Calculated properties

## low-density amorphous structure of InGaZnO₄ at 5.24 grams per cubic centimetre, In atom (neighbours O at 2.05, 2.10, 2.21, 2.24, 2.25 and 2.50 Å; nearest metal Ga at 3.08 Å; 5.94 Å from the defect) at an O vacancy with one H 2.5 Å away (charge 0; as H on metal; the missing O was bonded to 1 In, 1 Ga and 1 Zn; the metals nearest to the vacant site are In at 2.0 Å, Zn at 2.2 Å, In at 2.6 Å, Ga at 3.1 Å and Zn at 3.1 Å)
HSE06 on r2SCAN geometries results
remark: not checked against measurements; a learned potential made the glass; this method's Ga and In couplings were 30 to 70% too small in two measured radicals; the isotropic part lacks core polarization; this form is never the stable one in HSE06
¹¹⁵In Fermi contact hyperfine coupling: 31.9 MHz
principal hyperfine parameter Aii of ¹¹⁵In (smallest in magnitude): 31.2 MHz
intermediate-magnitude principal value of the ¹¹⁵In hyperfine tensor: 31.4 MHz
¹¹⁵In hyperfine coupling tensor principal component (largest in magnitude): 33.2 MHz

## non-crystalline In–Ga–Zn oxide with [In]:[Ga]:[Zn] = 10:1:1, In atom (neighbours O at 2.03, 2.22, 2.29 and 2.30 Å; nearest metal In at 3.06 Å; 3.48 Å from the defect) with the most spin in its sphere at an O vacancy holding one H (charge 0; as H on metal; the missing O was bonded to 2 In and 1 Ga; nearest metals Ga at 2.1 Å, In at 2.4 Å, In at 2.8 Å, In at 3.2 Å and In at 3.5 Å)
LAK on r2SCAN geometries results
remark: not checked against measurements; a learned potential made the glass; it may ionize in a larger cell; the isotropic part lacks core polarization; this form is never the stable one in HSE06
¹¹⁵In Fermi contact hyperfine coupling: 6506 MHz
principal hyperfine parameter Aii of ¹¹⁵In (smallest in magnitude): 6407 MHz
intermediate-magnitude principal value of the ¹¹⁵In hyperfine tensor: 6415 MHz
¹¹⁵In hyperfine coupling tensor principal component (largest in magnitude): 6695 MHz

## non-crystalline In–Ga–Zn oxide with [In]:[Ga]:[Zn] = 1:4:1, In atom (neighbours O at 2.14, 2.14, 2.20, 2.22 and 2.31 Å; nearest metal Zn at 3.06 Å; 2.12 Å from the defect) at an O vacancy with one H 4.3 Å away (charge 0; as H on metal; the missing O was bonded to 3 Ga; the metals nearest to the vacant site are Ga at 1.7 Å, Zn at 2.0 Å, In at 2.1 Å, Ga at 3.1 Å and Zn at 3.4 Å)
LAK on r2SCAN geometries results
remark: not checked against measurements; a learned potential made the glass; the isotropic part lacks core polarization; this form is never the stable one in HSE06
¹¹⁵In Fermi contact hyperfine coupling: 792 MHz
principal hyperfine parameter Aii of ¹¹⁵In (smallest in magnitude): 751 MHz
intermediate-magnitude principal value of the ¹¹⁵In hyperfine tensor: 752 MHz
¹¹⁵In hyperfine coupling tensor principal component (largest in magnitude): 873 MHz

## amorphous ternary oxide containing indium and gallium in a mole ratio of 3 to 1, In atom (neighbours O at 2.08, 2.12, 2.15, 2.20 and 2.43 Å; nearest metal Ga at 3.12 Å; 2.33 Å from the defect) at an O vacancy with one H 2.6 Å away (charge 0; as H on metal; the missing O was bonded to 2 In and 1 Ga; the metals nearest to the vacant site are Ga at 1.9 Å, In at 2.3 Å, In at 2.3 Å, Ga at 3.0 Å and In at 3.4 Å)
r2SCAN results
remark: not checked against measurements; a learned potential made the glass; this method's Ga and In couplings were 30 to 70% too small in two measured radicals; the isotropic part lacks core polarization; this form is never the stable one in HSE06
¹¹⁵In Fermi contact hyperfine coupling: 208 MHz
principal hyperfine parameter Aii of ¹¹⁵In (smallest in magnitude): 198 MHz
intermediate-magnitude principal value of the ¹¹⁵In hyperfine tensor: 199 MHz
¹¹⁵In hyperfine coupling tensor principal component (largest in magnitude): 226 MHz

## amorphous In-Ga oxide (In:Ga = 1:1), In atom (neighbours O at 2.04, 2.05, 2.10 and 2.28 Å; nearest metal Ga at 3.07 Å; 2.33 Å from the defect) at an O vacancy with one H 3.4 Å away (charge 0; as H on metal; the missing O was bonded to 3 In and 1 Ga; the metals nearest to the vacant site are In at 1.6 Å, Ga at 2.2 Å, In at 2.3 Å, In at 3.3 Å and Ga at 3.6 Å)
r2SCAN results
remark: not checked against measurements; a learned potential made the glass; this method's Ga and In couplings were 30 to 70% too small in two measured radicals; the isotropic part lacks core polarization; this form is never the stable one in HSE06
¹¹⁵In Fermi contact hyperfine coupling: 738 MHz
principal hyperfine parameter Aii of ¹¹⁵In (smallest in magnitude): 690 MHz
intermediate-magnitude principal value of the ¹¹⁵In hyperfine tensor: 694 MHz
¹¹⁵In hyperfine coupling tensor principal component (largest in magnitude): 828 MHz

## amorphous In-Ga oxide (In:Ga = 2:1), In atom (neighbours O at 2.06, 2.10, 2.16 and 2.16 Å; nearest metal In at 3.18 Å; 2.01 Å from the defect) at an O vacancy (charge +1; the missing O was bonded to 2 In and 1 Ga; nearest metals In at 2.0 Å, Ga at 2.0 Å, In at 2.0 Å, In at 3.5 Å and In at 3.9 Å)
r2SCAN results
remark: not checked against measurements; a learned potential made the glass; the structure isn't a minimum in HSE06; it may ionize in a larger cell; this method's Ga and In couplings were 30 to 70% too small in two measured radicals; the isotropic part lacks core polarization; this form is never the stable one in HSE06
¹¹⁵In Fermi contact hyperfine coupling: 1628 MHz
principal hyperfine parameter Aii of ¹¹⁵In (smallest in magnitude): 1590 MHz
intermediate-magnitude principal value of the ¹¹⁵In hyperfine tensor: 1593 MHz
¹¹⁵In hyperfine coupling tensor principal component (largest in magnitude): 1703 MHz

## non-crystalline In–Ga–Zn oxide with [In]:[Ga]:[Zn] = 3:1:1, In atom (neighbours O at 2.09, 2.09, 2.12, 2.25, 2.37 and 2.63 Å; nearest metal Zn at 3.10 Å; 4.82 Å from the defect) at an O vacancy with one H 2.2 Å away (charge 0; as H on metal; the missing O was bonded to 2 In and 1 Ga; the metals nearest to the vacant site are In at 1.7 Å, Ga at 1.9 Å, In at 2.9 Å, Zn at 3.2 Å and In at 3.4 Å)
r2SCAN results
remark: not checked against measurements; a learned potential made the glass; it may ionize in a larger cell; this method's Ga and In couplings were 30 to 70% too small in two measured radicals; the isotropic part lacks core polarization; this form is never the stable one in HSE06
¹¹⁵In Fermi contact hyperfine coupling: 187 MHz
principal hyperfine parameter Aii of ¹¹⁵In (smallest in magnitude): 184 MHz
intermediate-magnitude principal value of the ¹¹⁵In hyperfine tensor: 185 MHz
¹¹⁵In hyperfine coupling tensor principal component (largest in magnitude): 191 MHz

## amorphous In-Ga-Zn oxide (In:Ga:Zn = 4:2:3), In atom (neighbours O at 2.06, 2.07, 2.10, 2.15 and 2.34 Å; nearest metal Ga at 2.97 Å; 4.13 Å from the defect) at an O vacancy with one H 3.1 Å away (charge 0; as H on metal; the missing O was bonded to 1 In, 1 Ga and 2 Zn; the metals nearest to the vacant site are Zn at 1.9 Å, In at 2.2 Å, In at 2.4 Å, Ga at 2.7 Å and Ga at 3.4 Å)
r2SCAN results
remark: not checked against measurements; a learned potential made the glass; it may ionize in a larger cell; this method's Ga and In couplings were 30 to 70% too small in two measured radicals; the isotropic part lacks core polarization; this form is never the stable one in HSE06
¹¹⁵In Fermi contact hyperfine coupling: 133 MHz
principal hyperfine parameter Aii of ¹¹⁵In (smallest in magnitude): 129 MHz
intermediate-magnitude principal value of the ¹¹⁵In hyperfine tensor: 130 MHz
¹¹⁵In hyperfine coupling tensor principal component (largest in magnitude): 139 MHz

## non-crystalline In–Ga–Zn oxide with [In]:[Ga]:[Zn] = 2:3:1, In atom (neighbours O at 2.13, 2.14, 2.17, 2.25 and 2.30 Å; H at 1.94 Å; nearest metal In at 3.16 Å; 1.94 Å from the defect) at an O vacancy holding one H (charge 0; as H on metal; the missing O was bonded to 3 In; nearest metals In at 2.0 Å, In at 2.1 Å, Ga at 2.4 Å, In at 2.6 Å and Ga at 3.1 Å)
r2SCAN results
remark: not checked against measurements; a learned potential made the glass; it may ionize in a larger cell; this method's Ga and In couplings were 30 to 70% too small in two measured radicals; the isotropic part lacks core polarization; this form is never the stable one in HSE06
¹¹⁵In Fermi contact hyperfine coupling: 286 MHz
principal hyperfine parameter Aii of ¹¹⁵In (smallest in magnitude): 275 MHz
intermediate-magnitude principal value of the ¹¹⁵In hyperfine tensor: 275 MHz
¹¹⁵In hyperfine coupling tensor principal component (largest in magnitude): 308 MHz

## non-crystalline In–Ga–Zn oxide with [In]:[Ga]:[Zn] = 1:1:2, In atom (neighbours O at 2.08, 2.08, 2.21, 2.24, 2.32 and 2.45 Å; nearest metal Zn at 2.96 Å; 7.18 Å from the defect) at an O vacancy holding one H (charge 0; as H on metal; the missing O was bonded to 2 Ga and 1 Zn; nearest metals Ga at 1.5 Å, Zn at 2.0 Å, In at 3.0 Å, Zn at 3.2 Å and Zn at 3.3 Å)
LAK on r2SCAN geometries results
remark: not checked against measurements; a learned potential made the glass; the isotropic part lacks core polarization; this form is never the stable one in HSE06
¹¹⁵In Fermi contact hyperfine coupling: 54.7 MHz
principal hyperfine parameter Aii of ¹¹⁵In (smallest in magnitude): 52.5 MHz
intermediate-magnitude principal value of the ¹¹⁵In hyperfine tensor: 52.6 MHz
¹¹⁵In hyperfine coupling tensor principal component (largest in magnitude): 58.8 MHz

## amorphous ternary oxide containing indium and gallium in a mole ratio of 1 to 5, In atom (neighbours O at 2.06, 2.13 and 2.19 Å; nearest metal Ga at 3.12 Å; 2.06 Å from the defect) with the most spin in its sphere at an O vacancy (charge +1; the missing O was bonded to 1 In and 2 Ga; nearest metals In at 2.1 Å, Ga at 2.2 Å, Ga at 2.4 Å, Ga at 2.8 Å and Ga at 2.8 Å)
LAK on r2SCAN geometries results
remark: not checked against measurements; a learned potential made the glass; the isotropic part lacks core polarization; this form is never the stable one in HSE06
¹¹⁵In Fermi contact hyperfine coupling: 6928 MHz
principal hyperfine parameter Aii of ¹¹⁵In (smallest in magnitude): 6838 MHz
intermediate-magnitude principal value of the ¹¹⁵In hyperfine tensor: 6840 MHz
¹¹⁵In hyperfine coupling tensor principal component (largest in magnitude): 7105 MHz

## amorphous In-Zn oxide (In:Zn = 2:1), In atom (neighbours O at 2.02, 2.10 and 2.30 Å; H at 1.90 Å; nearest metal In at 3.06 Å; 1.77 Å from the defect) at an O vacancy holding one H (charge 0; as H on metal; the missing O was bonded to 3 In; nearest metals In at 1.8 Å, In at 2.3 Å, In at 2.3 Å, Zn at 3.1 Å and In at 3.5 Å)
HSE06 on r2SCAN geometries results
remark: not checked against measurements; a learned potential made the glass; it may ionize in a larger cell; this method's Ga and In couplings were 30 to 70% too small in two measured radicals; the isotropic part lacks core polarization; this form is never the stable one in HSE06
¹¹⁵In Fermi contact hyperfine coupling: 789 MHz
principal hyperfine parameter Aii of ¹¹⁵In (smallest in magnitude): 721 MHz
intermediate-magnitude principal value of the ¹¹⁵In hyperfine tensor: 731 MHz
¹¹⁵In hyperfine coupling tensor principal component (largest in magnitude): 915 MHz

## amorphous ternary oxide containing indium and zinc in a mole ratio of 5 to 1, In atom (neighbours O at 2.03, 2.08, 2.10, 2.13 and 2.23 Å; nearest metal In at 3.26 Å; 2.76 Å from the defect) at interstitial H (charge 0; as H on metal; nearest metals Zn at 1.8 Å, In at 2.2 Å, In at 2.8 Å, In at 3.0 Å and Zn at 3.1 Å)
LAK on r2SCAN geometries results
remark: a learned potential made the glass; the structure isn't a minimum in HSE06; the isotropic part lacks core polarization; this form is never the stable one in HSE06
¹¹⁵In Fermi contact hyperfine coupling: -42.0 MHz
principal hyperfine parameter Aii of ¹¹⁵In (smallest in magnitude): -41.3 MHz
intermediate-magnitude principal value of the ¹¹⁵In hyperfine tensor: -42.2 MHz
¹¹⁵In hyperfine coupling tensor principal component (largest in magnitude): -42.6 MHz